Simulation summary

crystal & space group & system & functional & result \\
\hline
Ag2Ba3O5 & Pbca & - & r²SCAN & η_OER 0.45 V; ΔG_O* − ΔG_OH* 1.59 eV; Gibbs free energy of OH adsorption 0.57 eV; absolute deviation of ΔG_O − ΔG_OH from 1.6 eV 0.01 eV \\
CrFeO5P & Pnma & u: Cr 2.5 & r2SCAN+U with 2.5 eV on Cr & η_OER 0.42 V; ΔG_O* − ΔG_OH* 1.65 eV; Gibbs free energy of OH adsorption 0.84 eV \\
Ba2MnO6U & I4/m & - & r2SCAN+U & η_OER 0.91 V; ΔG_O* − ΔG_OH* 1.42 eV; Gibbs free energy of OH adsorption -0.56 eV; absolute deviation of ΔG_O − ΔG_OH from 1.6 eV 0.18 eV \\
CrMo2O10Ta & P2_1/m & - & r2SCAN+U & η_OER 0.26 V; ΔG_O* − ΔG_OH* 1.28 eV; Gibbs free energy of OH adsorption 1.49 eV \\
wolframite-type manganese(II) molybdate & - & face: (1 1 0) & r2SCAN+U & η_OER 0.96 V; ΔG_O* − ΔG_OH* 2.19 eV; Gibbs free energy of OH adsorption 1.02 eV \\
FeCrTeO6 & P42nm & - & r2SCAN+U & η_OER 0.80 V; ΔG_O* − ΔG_OH* 1.13 eV; Gibbs free energy of OH adsorption 1.08 eV \\
Gd2IrO6 & P2_12_12_1 & - & r²SCAN & η_OER 0.21 V; ΔG_O* − ΔG_OH* 1.38 eV; Gibbs free energy of OH adsorption 0.69 eV; absolute deviation of ΔG_O − ΔG_OH from 1.6 eV 0.22 eV \\
O6TiV2 & P4_2/mnm & - & r2SCAN+U & η_OER 0.66 V; ΔG_O* − ΔG_OH* 1.53 eV; Gibbs free energy of OH adsorption 0.57 eV; absolute deviation of ΔG_O − ΔG_OH from 1.6 eV 0.07 eV \\
Ge7V3O20 & Cmmm & - & r2SCAN+U & η_OER 0.40 V; ΔG_O* − ΔG_OH* 1.63 eV; Gibbs free energy of OH adsorption 0.38 eV \\
BFe2O6Rh & Pnma & - & r2SCAN+U & η_OER 0.34 V; ΔG_O* − ΔG_OH* 1.47 eV; Gibbs free energy of OH adsorption 0.42 eV \\
ferberite (FeWO4) & P2/c & - & r²SCAN & η_OER 0.58 V; ΔG_O* − ΔG_OH* 1.81 eV; Gibbs free energy of OH adsorption 0.28 eV; absolute deviation of ΔG_O − ΔG_OH from 1.6 eV 0.21 eV \\
hausmannite (trimanganese tetroxide) & - & - & r2SCAN+U & η_OER 0.68 V; ΔG_O* − ΔG_OH* 1.91 eV; Gibbs free energy of OH adsorption 1.30 eV; absolute deviation of ΔG_O − ΔG_OH from 1.6 eV 0.31 eV \\
BFe3O6 & Pnma & - & r2SCAN+U & η_OER 1.04 V; ΔG_O* − ΔG_OH* 2.27 eV; Gibbs free energy of OH adsorption 1.47 eV; absolute deviation of ΔG_O − ΔG_OH from 1.6 eV 0.67 eV \\
B2Fe3O6 & Pnnm & face: (0 0 1) & r2SCAN+U & η_OER 1.11 V; ΔG_O* − ΔG_OH* 2.34 eV; Gibbs free energy of OH adsorption 0.40 eV \\
nickel manganite & P4_122 & - & r2SCAN+U & η_OER 0.88 V; ΔG_O* − ΔG_OH* 2.11 eV; Gibbs free energy of OH adsorption 1.62 eV \\
AgBa2O3 & Pbcm & - & r²SCAN & η_OER 0.72 V; ΔG_O* − ΔG_OH* 1.31 eV; Gibbs free energy of OH adsorption 0.47 eV; absolute deviation of ΔG_O − ΔG_OH from 1.6 eV 0.29 eV \\
CrMoO4 & I4_1md & u: Cr 3 & r2SCAN+U with 3 eV on Cr & η_OER 0.84 V; ΔG_O* − ΔG_OH* 2.07 eV; Gibbs free energy of OH adsorption 0.74 eV \\
KMnO8W2 & P-1 & - & r2SCAN+U & η_OER 0.96 V; ΔG_O* − ΔG_OH* 2.19 eV; Gibbs free energy of OH adsorption 1.55 eV \\
AgBaO2 & Pnma & - & r²SCAN & η_OER 0.82 V; ΔG_O* − ΔG_OH* 2.05 eV; Gibbs free energy of OH adsorption 0.63 eV; absolute deviation of ΔG_O − ΔG_OH from 1.6 eV 0.45 eV \\
O7P2V & P-1 & face: (0 1 0) & r2SCAN+U & η_OER 0.98 V; ΔG_O* − ΔG_OH* 1.03 eV; Gibbs free energy of OH adsorption 0.91 eV \\
CoNiO2 & R-3m & - & r2SCAN+U & η_OER 0.59 V; ΔG_O* − ΔG_OH* 1.82 eV; Gibbs free energy of OH adsorption 1.43 eV; absolute deviation of ΔG_O − ΔG_OH from 1.6 eV 0.22 eV \\
AlCaFeO5Sr & P2_12_12_1 & - & r²SCAN & η_OER 0.45 V; ΔG_O* − ΔG_OH* 1.65 eV; Gibbs free energy of OH adsorption -0.06 eV; absolute deviation of ΔG_O − ΔG_OH from 1.6 eV 0.05 eV \\
CoNiO6Sn2 & R-3 & u: Co 4.3 & r2SCAN+U with 4.3 eV on Co & η_OER 1.25 V; ΔG_O* − ΔG_OH* 2.48 eV; Gibbs free energy of OH adsorption 1.54 eV \\
1:2 ordered perovskite barium cobalt tantalate & - & - & r2SCAN+U & η_OER 0.62 V; ΔG_O* − ΔG_OH* 1.85 eV; Gibbs free energy of OH adsorption 0.24 eV; absolute deviation of ΔG_O − ΔG_OH from 1.6 eV 0.25 eV \\